DFT results

We ran rev-vdW-DF2 on H2_ads + Br_ads -> HBr_ads + H_ads on t-WSi2(112) (Si-terminated) (remark: this method missed its lab check) and found that its activation barrier from the separately adsorbed reactants is 1.03 eV.

When the gas-phase reaction PbF → Pb + F is calculated with a collision-limit estimate on PBE0-D3(BJ) (remark: not checked against measurements; spin-orbit coupling is treated only roughly), the log10 of an upper bound on the high-pressure rate constant in s⁻¹ (200 °C) is -27.7, the log10 of an upper bound on the high-pressure rate constant in s⁻¹ (300 °C) is -20.4 and the log10 of an upper bound on the high-pressure rate constant in s⁻¹ (400 °C) is -15.2.

We ran LC-ωPBE-D3(BJ)/SMD//B3LYP-D4 on the aqueous oxidation of the In-As bond of In(OH)2(H2O)-AsH2 (a cluster model of InAs) by H2O2 (3 further explicit waters, etchant at 1 mol/L, multistep oxidation) (remark: this method missed its lab check; the change with temperature is unreliable; B3LYP-D4 and ωB97M-V disagree, so the saddle may be misplaced; the metal has fewer neighbors than in many solids, so may react far more easily than its film; the metal may hold too few waters; ωB97M-V's barriers on metals are below measured ones) and found that its log10 of the Eyring rate per bond in s⁻¹ (80 °C, 1 mol/L of etchant) is -8.4.

When HBr on a clean germanium (100) surface, p(2×2) reconstruction with asymmetric (buckled) dimers (coverage 0.78 per nm², reacted: split into Br (on Ge) and H (on Ge), 1 Br-H bond opened) is calculated with ωB97M-V//r2SCAN+rVV10 (remark: the same calculation in r2SCAN+rVV10 missed its lab check), the reactive adsorption energy from the gas (negative if exothermic) is -2.23 eV.

When an intermediate species formed as PtCl2(CO)2 and CH3OH undergo gas-phase protonolysis to Pt(CH3O)Cl(CO)2 and HCl (multiplicity = 1, with the newly formed Pt-O bond, the pre-existing H-O bond and no other reacting bond) is calculated with PBE0-D3(BJ)//ωB97X-D3(BJ) (remark: not checked against measurements), the enthalpy at 298 K relative to the separated reactants is 68.0 kJ/mol.

When SiCl adsorbed on Rh(111) precovered with 15.9 Si per nm² (1.01 nm² cell) is calculated with optB88-vdW//rev-vdW-DF2 (remark: the same calculation in rev-vdW-DF2 missed its lab check on clean surfaces), the formation energy (against SiH4(g), HCl(g) and H2(g)) is -1.14 eV and the change in adsorption energy from the clean surface (positive if weaker) is 1.65 eV.

We ran harmonic transition-state theory on r2SCAN+rVV10//rev-vdW-DF2 on the dissociation of adsorbed Si2H6 into 2 adsorbed SiH3 on Si-terminated TiSi(210) (b < c < a setting) (remark: the same calculation in rev-vdW-DF2 missed its lab check on barriers) and found that its log10 of the backward rate constant in s⁻¹ (300 °C, per site at unit coverages) is 6.5 and its log10 of the reaction probability per collision from the gas (300 °C) is 0.0.

When N2 adsorbed on bare Ir(111) (coverage 0.98 per nm², intact) is calculated with rev-vdW-DF2, the shortest bond from adsorbate N to surface Ir is 1.93 Å.